Q: What does HSE06 give for Ba₄SbP (#63)?
A: The shear modulus (VRH average) is 12.24 GPa, the VRH Young's modulus is 31.78 GPa, the max. Γ phonon freq. (computed cell) is 174.9 1/cm, the Poisson's ratio (Voigt–Reuss–Hill average) is 0.298, the polycrystalline longitudinal sound velocity is 2.955 km/s and the polycrystalline shear wave velocity is 1.584 km/s.

Task: estimate the HSE06+D3(BJ) result for Sc₃VO₄Cl₄ (#42).
Answer: computed E_g 3.31 eV

Task: estimate the PET-OMAD-S (machine-learned potential) result for CdHg3SeTe3 (R3m).
Answer: volume 33.0 Å³ per atom

Q: What does r2SCAN+SOC give for TiVZn₄ (#123)?
A: The volume is 14.1 Å³ per atom.

Q: What does HSE06 give for Sc7GaN8 (Cmmm) (on the lattice of Sc7InN8)?
A: The computed E_g is 1.38 eV.

Task: estimate the PET-OMAD-S (machine-learned potential) result for In₇P₄Sb₃ (#160).
Answer: volume 29.1 Å³ per atom

Q: What does HISS+SOC give for Cs₃OI (#221)?
A: The computed E_g^dir is 2.086 eV and the orientationally averaged effective hole mass (harmonic average) is 0.964 m_e.

Task: estimate the PBEsol result for AlB₄N₅ (#82) (+3% biaxial strain in the (001) plane) (remark: without LO-TO splitting).
Answer: maximum zone-center phonon frequency (no LO-TO splitting) 990 1/cm

Task: estimate the HISS result for TaNi2Al (Fm-3m).
Answer: DOS within ~0.2 eV of E_F 0.325 states/eV per atom and avg. Fermi velocity v_F 5.670 10⁵ m/s

Task: estimate the mBEEF result for tin(IV) selenide (#227).
Answer: enthalpy of formation -0.31 eV atom⁻¹
Measurements on SnSe2 (P-3m1) find a formation enthalpy of -124.7 kJ/mol, or -0.4308 eV/atom (298 K).

Q: What does PBEsol give for MgGa₂Te₄ (#82)?
A: The CBM effective mass is 0.34 m_e.

Q: What does PET-OMAD-S (machine-learned potential) give for InAl₇N₅AsP₂ (#6) (+1% uniaxial strain along [010])?
A: The min. optical phonon freq. at Γ (imag. as negative) is 61.55 1/cm.

Task: estimate the SevenNet-l3i5 (machine-learned potential) result for SnGeP2 (I-42d) (remark: doubtful: it relaxed to a cell whose proportions differ from the given one's by over 8%).
Answer: min. optical phonon freq. at Γ (imag. as negative) -28.73 1/cm

Task: estimate the EAM (force field) result for W₄Ag (#87).
Answer: min. optical phonon freq. at Γ (imag. as negative) 121.8 1/cm

Q: What does HSE06 give for Heusler FeCo₂Ge (+0.8% uniaxial strain along [111])?
A: The min. optical phonon freq. at Γ (imag. as negative) is 197.5 1/cm.

Task: estimate the r2SCAN result for Ir₅Tl (#65).
Answer: enthalpy of formation 0.34 eV atom⁻¹